Computed values

RPBE//r2SCAN+rVV10 gives the etch step (*Si)2(*SiCl)SiCl + NH3(g) → (*Si)2(*SiCl)Si(NH2) + HCl(g) (NH3 replacing Cl) on Si(100)-(2×1), with one Cl on each dimer atom (1.18 nm² cell) (remark: r2SCAN+rVV10 missed its lab check on barriers; a higher saddle may lie on the way; the saddle covers only a later part of the step) an activation energy barrier with the start of the path taken as zero of 0.33 eV, a saddle-point energy relative to the separated-reactant asymptote of 0.97 eV and an overall activation barrier including desorption (largest uphill energy difference from any state to a later one) of 0.97 eV.
rev-vdW-DF2 on r2SCAN+rVV10 geometries predicts that the reaction Si-O + H2O → Si-OH + H-O of one molecule with one Si-O bond in amorphous Zn2SiO4 (mean over 3 typical bonds) (remark: barely checked against measurements; a learned potential made the glass; probably about 0.2 eV too low, to judge by coupled cluster on molecules; the search is unsure in glasses with a metal; at some sites the attacked bond doesn't fully break; includes the molecule's move from another atom, where it may react more easily) has an E<sub>act</sub> with respect to the molecule's most favorable state next to the bond of 1.30 eV.
rev-vdW-DF2//r2SCAN+rVV10 predicts that the reaction HexSH → C6H13S* + H* (by S-H scission; HexSH = hexanethiol) on pristine Cu(111) (slab cell with a surface area of 0.88 nm²) (remark: r2SCAN+rVV10 missed its lab check on barriers; crowded by its periodic images) has a barrier height measured from the adsorbed state of 0.47 eV.
RPBE//r2SCAN+rVV10 predicts that the reaction O-H* + SiPh(OMe)3 → O-Si(OMe)3* + C6H6 (first ligand exchange) on α-cristobalite SiO2(101) with 4.9 single silanols per nm² (1.63 nm² cell) (remark: r2SCAN+rVV10 missed its lab check on barriers) has a ΔE‡ (from the adsorbed state) of 1.98 eV, a ΔE<sub>TS</sub> with reactants at infinite separation as reference of 2.08 eV, a reverse barrier from the adsorbed products of 2.73 eV and an overall barrier height, largest energy difference between any state and a later, higher one, counting desorption of 2.08 eV.
rev-vdW-DF2//r2SCAN+rVV10 gives the reaction Ru(cymene)(chd) → Ru(cymene)* + chd (Ru(cymene)(chd) = (1,3-cyclohexadiene)(p-cymene)ruthenium) on amorphous HfO<sub>2</sub> with 6.7×10¹⁴ OH/cm² (slab cell with a surface area of 1.19 nm²) (remark: r2SCAN+rVV10 missed its lab check on barriers; a lower path may exist; crowded by its periodic images; one patch of a glass that a learned potential made) a barrier height measured from the adsorbed state of 3.23 eV and a ΔE‡ relative to the separated reactants of 2.08 eV.
HSE06-D3(BJ)//r2SCAN+rVV10 gives the reaction CoCp(CO)2 → Co(C5H5)(CO)* + CO (CoCp(CO)2 = dicarbonyl(cyclopentadienyl)cobalt) on amorphous Al<sub>2</sub>O<sub>3</sub> with 7.2×10¹⁴ OH/cm² (slab cell with a surface area of 1.11 nm²) (remark: r2SCAN+rVV10 missed its lab check on barriers; includes a surface proton's move; its electronic state is in doubt; one patch of a glass that a learned potential made; the slab has a lower form) a barrier height measured from the adsorbed state of 1.39 eV.
RPBE//r2SCAN+rVV10 gives the etch step *AlCl2 + *Cl → AlCl3(g) (the Al is an adatom, and takes Cl from the terrace) on Al(111) with 3.6 Cl per nm² on its terrace (1.10 nm² cell) (remark: not checked against measurements) an E<sub>act</sub> of 0.08 eV and a maximum energy climb along the path through desorption, from any state to a later one of 0.31 eV.
rev-vdW-DF2//r2SCAN+rVV10 predicts that the reaction SiH(NMe2)3 → Si(NMe2)3* + H* (SiH(NMe2)3 = tris(dimethylamino)silane) at a full inhibitor layer of aniline (bound by aniline → C6H6N* + ½ H2; 2.0 per nm²) on pristine W(110) (slab cell with a surface area of 1.48 nm²) (remark: not checked against measurements; its electronic state is in doubt) has a barrier height measured from the adsorbed state of 0.66 eV.
r2SCAN+rVV10 predicts that the reaction Ga(CH3)3(g) → Ga(CH3)2* + CH3* (dissociative adsorption; Ga(CH3)2 goes to the N atom and CH3 to the In atom) at two bonded surface atoms (bare In and bare N) on clean InN(10-10) (1.61 nm² cell) (remark: this method missed its lab check on barriers) has a ΔE‡ (from the adsorbed state) of 0.07 eV, a ΔE<sub>TS</sub> with reactants at infinite separation as reference of -1.86 eV and a barrier for the reverse reaction of 0.72 eV.
r2SCAN+rVV10 predicts that the reaction C2H5O* → C2H4O + H* at a full inhibitor layer of ethanol (bound by EtOH → C2H5O* + ½ H2; 5.7 per nm²) on pristine Ru(0001) (slab cell with a surface area of 1.57 nm²) (remark: this method missed its lab check on layers' densities and losses) has a ΔE‡ of 0.62 eV, a ΔE<sub>r</sub> (products adsorbed on the surface) of -0.02 eV, a ΔE<sub>rxn</sub> to the separated products of 1.34 eV and a product desorption energy of 1.37 eV.
r2SCAN+rVV10 predicts that the reaction aniline → NHPh* + H* (by N-H scission) on Co(0001) surface with a full monolayer of hydrogen adsorbed at fcc sites (slab cell with a surface area of 0.84 nm²) (remark: this method missed its lab check on barriers) has a barrier height measured from the adsorbed state of 2.12 eV and a ΔE‡ relative to the separated reactants of 1.40 eV.
rev-vdW-DF2//r2SCAN+rVV10 gives the reaction Cl* + H* → HCl(g) (recombinative desorption) at neighbouring atoms of two dimers in one row (Ge-Cl and Ge-H) on otherwise clean Ge(001)-2×1, with one As atom as the first atom's partner in its dimer (2.56 nm² cell) (remark: r2SCAN+rVV10 missed its lab check on barriers; no saddle was found) an E<sub>act</sub> of 1.67 eV.
r2SCAN+rVV10 gives the reaction O-HfCl3* + H2O → O-HfCl2(OH)* + HCl (co-reactant's ligand exchange; following O-H* + HfCl4 → O-HfCl3* + HCl; the grafted Hf is bonded to two O and one OH of the surface) on hydroxylated monoclinic ZrO2(001), with 7.5 bridging OH per nm² (1.07 nm² cell) (remark: this method missed its lab check on barriers; a higher saddle may lie on the way; a lower path may exist; other bonds change too; the barrier may be largely the molecule's release from another site) a ΔE‡ (from the adsorbed state) of 0.97 eV, a ΔE<sub>TS</sub> with reactants at infinite separation as reference of -0.30 eV, a ΔE‡_rev (referenced to an intermediate) of 0.81 eV and an overall barrier height, largest energy difference between any state and a later, higher one, counting desorption of 1.24 eV.
ωB97M-V//r2SCAN+rVV10 gives the reaction N-H* + Hf(NMe2)4 → N-Hf(NMe2)3* + HNMe2 (first ligand exchange) on NH<sub>2</sub>- and H-covered GaN(10-10), each outermost Ga bearing one NH<sub>2</sub> and each outermost N one H (lateral cell area of 0.99 nm²) (remark: r2SCAN+rVV10 missed its lab check on barriers) a ΔE‡ (from the adsorbed state) of 0.68 eV, a ΔE<sub>TS</sub> with reactants at infinite separation as reference of -0.61 eV, a reverse barrier from the adsorbed products of 0.71 eV and an overall barrier height, largest energy difference between any state and a later, higher one, counting desorption of 0.68 eV.
rev-vdW-DF2//r2SCAN+rVV10 gives the reaction GeH2(g) + H* → GeH3* (insertion in a surface bond) at a surface Ge atom next to Ge on H/Si(001)-(2×1) (lateral cell area of 2.36 nm²) (remark: not checked against measurements) a ΔE‡ (from the adsorbed state) of 0.11 eV, a ΔE<sub>TS</sub> with reactants at infinite separation as reference of -0.89 eV, a ΔE‡_rev (referenced to an intermediate) of 1.24 eV and an overall reaction barrier, maximum energy rise from any state to a subsequent state of 0.11 eV.
HSE06-D3(BJ)//r2SCAN+rVV10 predicts that the ligand transfer F* + AlCl(CH3)2 → CH3* + AlFCl(CH3), which hands CH3 to a top Zn atom (originally bonded to 4 F and 1 O) on fluorinated wurtzite ZnO(10-10), with 11.9 F per nm² (1.34 nm² cell) (remark: r2SCAN+rVV10 missed its lab check on barriers; a higher saddle may lie on the way; a lower path may exist; the surface is metastable, as it has a lower form) has a barrier height measured from the adsorbed state of 1.13 eV, a saddle-point energy relative to the separated reactants of -0.82 eV, a reverse barrier from the adsorbed products of 1.39 eV and a maximum energy climb along the path through desorption, from any state to a later one of 1.87 eV.
rev-vdW-DF2 on r2SCAN+rVV10 geometries gives the reaction La-O + H2O → La-OH + H-O of one molecule with one La-O bond in amorphous phase of La<sub>2</sub>Si<sub>2</sub>O<sub>7</sub> (for cleavage of one 2.16 Å bond selected for a low transition-state energy, where the attacked La has 6 O neighbors and the departing O has 3 La neighbors, with angles of 127° and 138° to the bond at that O) (remark: barely checked against measurements; a learned potential made the glass; other bonds change too; probably about 0.2 eV too low, to judge by coupled cluster on molecules; the search is unsure in glasses with a metal; the attacked bond doesn't fully break; a higher saddle may lie on the way) an E<sub>act</sub> with respect to the molecule's most favorable state next to the bond of 0.59 eV.
rev-vdW-DF2 on r2SCAN+rVV10 geometries gives the reaction Al-O + H2O → Al-OH + H-O of one molecule with one Al-O bond in amorphous Al2SiO5 (at the bond with the lowest transition state found) (remark: barely checked against measurements; a learned potential made the glass; probably about 0.2 eV too low, to judge by coupled cluster on molecules; the search is unsure in glasses with a metal; a higher saddle may lie on the way) an E<sub>act</sub> with respect to the molecule's most favorable state next to the bond of 0.64 eV.
r2SCAN+rVV10 gives the reaction N-H* + Ge2H6 → N-GeH3* + GeH4 on amorphous Si<sub>2</sub>N<sub>2</sub>O substrate exposing 1.7 NH<sub>2</sub>, 3.4 OH and 3.4 NH sites per square nanometer (slab cell with a surface area of 1.18 nm²) (remark: this method missed its lab check on barriers; a higher saddle may lie on the way; an approximate top, which may be no true saddle; its edge-sharing tetrahedra may be unusually reactive; one patch of a glass that a learned potential made; the slab has a lower form) a barrier height measured from the adsorbed state of 1.75 eV and a ΔE‡ relative to the separated reactants of 1.28 eV.
r2SCAN+rVV10 predicts that the reaction F* + BuSH → SBu* + HF (BuSH = butanethiol) on amorphous Si3N4 with 4.3 F and 4.3 NH per nm² (1.16 nm² cell) (remark: this method missed its lab check on barriers; its edge-sharing tetrahedra may be unusually reactive; one patch of a glass that a learned potential made; the slab has a lower form) has a barrier height measured from the adsorbed state of 1.78 eV and a ΔE‡ relative to the separated reactants of 1.08 eV.
r2SCAN on r2SCAN+rVV10 geometries predicts that the reaction Hf-O + H2O → Hf-OH + H-O of one molecule with one Hf-O bond in amorphous HfSiO4 (at one 1.98 Å bond picked as typical, with the attacked Hf bonded to 6 O, and the leaving O to 1 Si and 1 Hf at an angle of 134° to the bond) (remark: barely checked against measurements; a learned potential made the glass; other bonds change too; probably about 0.2 eV too low, to judge by coupled cluster on molecules; the search is unsure in glasses with a metal; includes the molecule's move from another atom, where it may react more easily; the attacked bond doesn't fully break) has an E<sub>act</sub> with respect to the molecule's most favorable state next to the bond of 1.70 eV.
PBE0-D3(BJ) on r2SCAN+rVV10 geometries gives the reaction Ca-O + H2O → Ca-OH + H-O of one molecule with one Ca-O bond in amorphous CaMgSi2O6 (at one 2.27 Å bond picked as typical, with the attacked Ca bonded to 6 O, and the leaving O to 1 Si and 2 Ca at angles of 117° and 135° to the bond) (remark: barely checked against measurements; a learned potential made the glass; other bonds change too; probably about 0.2 eV too low, to judge by coupled cluster on molecules; the search is unsure in glasses with a metal; includes the molecule's move from another atom, where it may react more easily; the attacked bond doesn't fully break) an E<sub>act</sub> with respect to the molecule's most favorable state next to the bond of 1.94 eV.
optB88-vdW//r2SCAN+rVV10 gives the reaction O-H* + MoCp2H2 → O-MoH2(C5H5)* + CpH (MoCp2H2 = bis(cyclopentadienyl)dihydridomolybdenum) on amorphous WO<sub>3</sub> with an OH density of 4.1 nm⁻², as a model of native W oxide (slab cell with a surface area of 1.46 nm²) (remark: r2SCAN+rVV10 missed its lab check on barriers; one patch of a glass that a learned potential made) a barrier height measured from the adsorbed state of 0.87 eV and a ΔE‡ relative to the separated reactants of -0.61 eV.
optB88-vdW//r2SCAN+rVV10 gives the reaction BuCCH → C6H9* + H* (by C-H scission, with the H going to the surface's N; BuCCH = 1-hexyne) on bare TiN(100) (1.16 nm² cell) (remark: r2SCAN+rVV10 missed its lab check on barriers) a barrier height measured from the adsorbed state of 1.07 eV and a ΔE‡ relative to the separated reactants of 0.07 eV.